Calculated properties

bare (100) face of TiN, C atom (bonded to 2 H, C and Si) of intact adsorbed Si(nPr)(OMe)3, adsorbed at an areal density of 0.56/nm² by RPBE ΔSCF on r2SCAN+rVV10 geometries (remark: its lab check passed, but had no case like this; the hole is probably overscreened in this small cell) → core-level C 1s binding energy (from the Fermi level, calibrated to one measured line) 285.34 eV